First-principles data

We ran HSE06 on r²SCAN geometries on a Ga atom (bonded to 4 O; 2.85 Å from the defect) at interstitial H (charge +1; as a hydroxyl; nearest metals Zn at 2.4 Å, In at 2.5 Å, Zn at 2.5 Å, Ga at 2.6 Å and Zn at 2.7 Å) in amorphous InGaZnO_x (In/Ga/Zn molar ratio 3/2/1) (remark: such values missed their lab check; a learned potential made the glass) and found that its C_Q (e²qQ/h) of ⁷¹Ga is 11.0 MHz. When a Ga atom (bonded to 5 O; to 4 O without the defect; 3.54 Å from the defect) at interstitial H (charge -1; as H on metal; nearest metals Ga at 1.6 Å, Zn at 2.3 Å, Zn at 2.4 Å, Ga at 2.7 Å and Zn at 3.1 Å) in amorphous InGaZnO_x (In/Ga/Zn molar ratio 1/3/2) is calculated with r2SCAN meta-GGA (remark: such values missed their lab check; a learned potential made the glass; usually not the lowest form at this charge), the C_Q (e²qQ/h) of ⁷¹Ga is -12.6 MHz and the ηQ is 0.76. When a Ga atom (bonded to 4 O at 1.85 to 1.88 Å) in amorphous Ga-Zn oxide (Ga:Zn = 5:1) (defect-free, quenched sample 6) is calculated with HSE06 on r²SCAN geometries (remark: such values missed their lab check; a learned potential made the glass), the C_Q (e²qQ/h) of ⁷¹Ga is 14.0 MHz. We ran LAK on r²SCAN geometries on a Ga atom (bonded to 4 O; to 5 O without the defect; 2.49 Å from the defect) at an O vacancy holding one H (charge +1; as H on metal; the missing O was bonded to 2 Ga and 1 Zn; nearest metals Ga at 1.9 Å, Zn at 2.0 Å, Ga at 2.5 Å, Ga at 2.5 Å and Zn at 3.5 Å) in amorphous Ga-Zn oxide (Ga:Zn = 2:1) (remark: such values missed their lab check; a learned potential made the glass; includes a lasting rearrangement of the glass) and found that its C_Q (e²qQ/h) of ⁷¹Ga is -19.5 MHz. When a Ga atom (with a share of the trapped electrons; neighbours O at 1.86, 1.88 and 2.13 Å; nearest metal Ga at 2.58 Å; 1.56 Å from the defect) at an O vacancy holding one H (charge -1; as H on metal; the missing O was bonded to 1 In and 2 Ga; nearest metals Ga at 1.6 Å, Ga at 1.6 Å, In at 2.3 Å, In at 3.4 Å and Ga at 3.6 Å) in amorphous indium-gallium oxide (1:1 In:Ga) is calculated with r2SCAN meta-GGA (remark: such values missed their lab check; a learned potential made the glass; metals trap two of the electrons, and in HSE06 such forms are almost never as stable as charge +1), the C_Q (e²qQ/h) of ⁷¹Ga is 35.1 MHz and the ηQ is 0.46. We ran LAK on r²SCAN geometries on a Ga atom (bonded to 5 O; 3.81 Å from the defect) at interstitial H (charge -1; as a hydroxyl; nearest metals Ga at 2.5 Å, In at 2.7 Å, In at 3.0 Å, Ga at 3.1 Å and Zn at 3.1 Å) in amorphous InGaZnO_x (In/Ga/Zn molar ratio 1/2/1) (remark: such values missed their lab check; a learned potential made the glass; it may ionize in a larger cell; metals trap two of the electrons, and in HSE06 such forms are almost never as stable as charge +1) and found that its C_Q (e²qQ/h) of ⁷¹Ga is 14.4 MHz. When a Ga atom (bonded to 5 O; to 6 O without the defect; 3.90 Å from the defect) at an O vacancy (charge +2; the missing O was bonded to 3 Ga; nearest metals Ga at 1.9 Å, Ga at 2.1 Å, Ga at 2.4 Å, Ga at 3.5 Å and Ga at 3.5 Å) in amorphous-phase Ga₂O₃ is calculated with HSE06 on r²SCAN geometries (remark: such values missed their lab check; a learned potential made the glass), the C_Q (e²qQ/h) of ⁷¹Ga is 14.8 MHz. When a Ga atom (bonded to 4 O at 1.81 to 1.83 Å) in amorphous InGaZnO_x (In/Ga/Zn molar ratio 1/3/6) (defect-free quenched configuration #8) is calculated with HSE06 on r²SCAN geometries (remark: such values missed their lab check; a learned potential made the glass), the C_Q (e²qQ/h) of ⁷¹Ga is -5.3 MHz.